First-principles data

Q: What does DFT-r2SCAN give for Dy3NiSi2 (space group Pnma)?
A: The E_f is -0.82 eV atom⁻¹.

Task: estimate the DFT-r2SCAN result for K4As2O5 (space group Cm).
Answer: E_f -1.72 eV atom⁻¹

Task: estimate the r2SCAN+rVV10 result for Au2SeBr6 (space group C2/c).
Answer: E_f -0.09 eV atom⁻¹

Q: What does DFT-r2SCAN give for RuIrZn (space group I4mm)?
A: The E_f is -0.09 eV atom⁻¹.